Calculated properties

[PET-OMat-S (machine-learned potential)] Rh4NiZn (space group No. 12), (100) facet, 13.0 Å slab: E_surf = 1.64 J m-2
[optB88-vdW] NbPdSi (space group No. 62), (010) facet, 7.5 Å slab (remark: doubtful: it includes the strain energy of another functional's geometry): E_surf = 2.41 J m-2
[LDA] AgGaO2 (space group Pna21), (100) surface, 8.2 Å film (remark: doubtful: it includes the strain energy of another functional's geometry): E_surf = 1.12 J m-2
[PBEsol] Nb4VGa3 (space group No. 140), (101) facet, 11.1 Å slab: E_surf = 2.42 J m-2
[r²SCAN] CdGa2SnO6 (space group No. 15), (001) facet, 11.1 Å slab: E_surf = 1.19 J m-2
[WC] Ti2NbCN2 (space group No. 107), (110) facet, 8.6 Å slab (remark: doubtful: it includes the strain energy of another functional's geometry): E_surf = 1.74 J m-2
[HISS] Au3SnSb2 (space group No. 139), (100) facet, 8.0 Å slab (remark: doubtful: it includes the strain energy of another functional's geometry): E_surf = 0.64 J m-2
[rMS-RPBEl] TiV2C (space group No. 63), (010) facet, 13.0 Å slab (remark: doubtful: it includes the strain energy of another functional's geometry): E_surf = 2.58 J m-2
[HISS] CsRbTlBi (space group No. 44), (010) facet, 15.7 Å slab (remark: doubtful: it includes the strain energy of another functional's geometry): E_surf = 0.18 J m-2
[r²SCAN] Rb2CaSn2Se4 (space group No. 12), (100) facet, 7.7 Å slab: E_surf = 0.16 J m-2
[LDA] PtCu2 (space group No. 164), (11-20) facet, 8.0 Å slab (remark: doubtful: it includes the strain energy of another functional's geometry): E_surf = 2.54 J m-2
[HSEsol+SOC] Ca2Ag (space group No. 140), (100) facet, 14.8 Å slab (remark: doubtful: it includes the strain energy of another functional's geometry): E_surf = 0.70 J m-2